DFT results

formula & symmetry & system & method & remark & distance between the Si-O neighbours that the load stretches most (at 35% tensile strain) [Å] & distance between the Si-O neighbours that the load stretches most (at 36.2% tensile strain) [Å] \\
\hline
SiO2 & P3_121 & alpha-quartz form, [2-1-10] tensile test, cell otherwise relaxed & r2SCAN meta-GGA & past the first instability in r2SCAN & 1.824 & 1.854 \\